tetragonal Ta₂O₅ (tantalum oxide) in I4₁/amd, No. 141 by r2SCAN -> ΔHf -3.09 eV per atom [measured: Ta2O5 (phase not stated): formation enthalpy -2047 kJ/mol, or -3.0308 eV/atom (298 K)]
CsRbCu4F12 in P21 by r2SCAN+rVV10 -> ΔHf -2.16 eV per atom
Hf3O4 in P-6m2 by r2SCAN -> ΔHf -2.94 eV per atom
Sc16RuGa6Al9 in Fm-3m by r2SCAN -> ΔHf -0.55 eV per atom
monoclinic In₄WO₅ (indium tungsten oxide) in P2₁, No. 4 by r2SCAN -> ΔHf -1.49 eV per atom
K4AgCuSiF12 in P2/m by r2SCAN+U+rVV10 -> ΔHf -2.78 eV per atom
InRu2O6 in P42/mnm by r2SCAN -> ΔHf -1.29 eV per atom
trigonal RuInAs₂ (ruthenium indium arsenide) in P3m1, No. 156 by r2SCAN+rVV10 -> ΔHf -0.02 eV per atom